Simulation summary

| formula | space group | theory | theoretical energy band gap [eV] |
|---|---|---|---|
| O₃ScV | R3c | OFR2 | 0.00 |